amorphous aluminum silicon oxynitride (Al$_{0.61}$Si$_{0.39}$O$_{1.385}$N$_{0.207}$)
functional: r2SCAN meta-GGA
remark: a learned potential made the glass
ΔE$_f$: -2.746 eV per atom

amorphous Se$_{0.49}$Ge$_{0.3}$As$_{0.11}$Si$_{0.1}$
functional: r2SCAN+D3
remark: a learned potential made the glass
ΔE$_f$: -0.165 eV per atom